GFN1-xTB (tight binding) gives SnGe3 in P-3m1 (+1.5% biaxial strain in the (0001) plane) an E(ε) − E(0) of 3.930 meV atom⁻¹ and a direction-averaged in-plane stress σ_ip (positive for tension) of 1.474 GPa. MACE-MPA-0 (machine-learned potential) predicts that monoclinic B4N3P in Cm (applied [010]–[100] shear of +2.4%) has an E(ε) − E(0) of 1.728 meV atom⁻¹ and a shear stress τ of 3.082 GPa.